α-cristobalite SiO2(101) slab bearing 4.9 single silanols (≡Si-OH) per square nanometer of surface, band of the O-H stretch of OH bonded to Hf (the 3rd highest in wavenumber of 3 such; one mode per cell) at the reacting site after the step O-Hf(C5H5)(OH)2* + H2O → O-Hf(OH)3* + CpH (earlier: HfCp(NMe2)3 binds at O-H and loses NMe2 as HNMe2, then H2O replaces the grafted group's NMe2 with OH, releasing HNMe2 (twice)), 1.6 nm² surface cell by DFT-PBEsol (remark: such values missed their lab check in r2SCAN+rVV10; the product may have lower forms) -> harm. freq. 3718 cm-1
monoclinic HfO2 (P21/c), Si on Hf's site next to W on Hf's site, charge -1, spin 1/2, about C1 symmetry, nucleus: O with 1 Si at 1.67 Å and 2 Hf at 2.11 to 2.19 Å, 4.89 Å from the atom with the most spin by DD-PBE0 on HSE06 geometries (remark: may be spin-contaminated) -> ¹⁷O isotropic hyperfine coupling constant 62.4 MHz, anisotropic ¹⁷O hyperfine coupling constant b (A∥ = a + 2b) 8.51 MHz, eQV_zz/h at the ¹⁷O nucleus -3.34 MHz, site spin magnetisation (Voronoi-cell integration) -0.052 electrons
LiNbO3-type lithium metatantalate, Pt substitutional on Li, atoms exchanged with reservoirs of the pure elements by hybrid DFT (HSE06) (remark: an unsure finite-size correction; a hybrid suits this metal reservoir poorly; not checked against measurements) -> ΔEf(q = +6) with the Fermi energy at the VBM -4.87 eV
amorphous indium-gallium oxide (1:2 In:Ga), 12 non-hydroxyl O atoms (those within 4 Å of the defect) at interstitial H (charge -1; as a hydroxyl; nearest metals Ga at 2.4 Å, Ga at 2.6 Å, In at 2.6 Å, Ga at 2.7 Å and In at 3.0 Å) by DFT (r2SCAN) (remark: not checked against measurements; a learned potential made the glass; metals trap two of the electrons, and in HSE06 such forms are almost never as stable as charge +1; without the cell's charged background, about 0.2 eV higher per unit of positive charge) -> average initial-state O 1s BE shift vs. the same atoms in the defect-free cell 0.05 eV
a-In–Ga–Zn–O with cation ratio In:Ga:Zn = 2:1:1, O atom (bonded to 1 In, 1 Ga and 1 Zn at 1.92 to 2.14 Å), undefected host, quenched structure no. 8 by DFT (r2SCAN) (remark: such values missed their lab check; a learned potential made the glass) -> ¹⁷O quadrupole coupling C_Q (eQV_zz/h) 5.57 MHz, EFG tensor asymmetry 0.60
bare (0001)-oriented β-Si3N4 surface, F atom (in C2F3; bonded to C; F-C 1.37 Å; one of 2 alike) of reacted hexafluorobutadiene (split into C2F3 (on N and Si), C2F2 (on N and Si) and F (on Si)), surface coverage 0.67 nm⁻² by PBEsol ΔSCF on r²SCAN+rVV10 geometries (remark: its lab check passed, but had no case like this; the surface is metastable, as it has a lower form; other products may be lower; less sure, as electrons probably drifted into a level that the hole pulls down) -> BE(F 1s) relative to E_vac of the surface prior to adsorption (single-line experimental calibration) 692.12 eV
Si0.5Ge0.5(100)-(2×1), with one Cl on each dimer atom, etch step Cl(g) → Cl (on the site's own Si), with the surface's Ge-Si parted (the first reaction of Cl• near the Si-Si back bond of (*Ge)(*Si)SiCl2; once the site has reacted with 1 Cl2), 1.22 nm² cell by r²SCAN+rVV10 (remark: not checked against measurements; includes the strain of a crowded layer; one random arrangement of the alloy; without the halogen atom's spin-orbit coupling) -> ΔE_ads before reaction (negative if bound) -0.36 eV, reaction energy from the separated reactants to the product -2.43 eV
out-diffusion of N at the tetragonal WSi2(112) surface with Si termination, N overlayer of areal density 4.8 nm⁻² (4 atoms per cell), most weakly held atom rising from its optimal site 2.15 to 4.3 Å beneath the surface to its optimal site no more than 2.15 Å beneath it, remainder left adsorbed by BEEF-vdW on rescaled rev-vdW-DF2 geometries (remark: not checked against measurements) -> overall energy barrier without zero-point correction 0.60 eV
amorphous indium-zinc oxide (1:1 In:Zn), O atom (bonded to 2 In and 2 Zn; 3.74 Å from the defect) at an O vacancy with one H 2.3 Å away (charge -1; as H on metal; the missing O was bonded to 1 In and 3 Zn; the metals nearest to the vacant site are In at 1.5 Å, Zn at 1.7 Å, Zn at 1.9 Å, Zn at 2.4 Å and Zn at 3.4 Å) by DFT (r2SCAN) (remark: such values missed their lab check; a learned potential made the glass; it may ionize in a larger cell; metals trap two of the electrons, and in HSE06 such forms are almost never as stable as charge +1) -> ¹⁷O quadrupole coupling C_Q (eQV_zz/h) 3.55 MHz, EFG tensor asymmetry 0.48
clean α-Al2O3(0001) surface, surface O atom (bonded to H and 3 Al; 0.1 Å below the adsorbate-free surface's top heavy atom) beside the adsorbed product of the step NH3 → NH2* + H* (NH3 dissociates at a bond to H), surface coverage 0.73 nm⁻² by r²SCAN on r²SCAN+rVV10 geometries (remark: the product may have lower forms) -> ground-state QTAIM charge of O -1.55 e, Bader atomic charge q(O) in the core-hole final state, hole charge counted -0.97 e
ruthenium monoaluminide (No. 221), randomly distributed Al vacancies, orientational average without atomic motion, starting from ferromagnetic order, defects on 6% of aluminum positions or 2.8 out of 100 sites in the crystal by r²SCAN + Kubo-Greenwood on PBEsol geometries (remark: this functional tends to overestimate metals' moments; relaxed without spin) -> single-spin-channel residual resistivity ρ0 (spin parallel to the initial magnetisation) 31 μΩ cm, spin-resolved residual resistivity for spin opposite to the starting magnetization 51 μΩ cm
hexagonal La2O3 (P-3m1), Hf on La's site next to Hf on La's site, charge +1, spin 1/2, about C1 symmetry, nucleus: La with 7 O at 2.38 to 2.73 Å, 3.99 Å from the atom with the most spin by hybrid DFT (HSE06) (remark: this charge is never the stable one; the isotropic part lacks core polarization) -> A_iso(¹³⁹La) 22.9 MHz, anisotropic HF constant b of ¹³⁹La (defined by A∥ = a + 2b) -0.49 MHz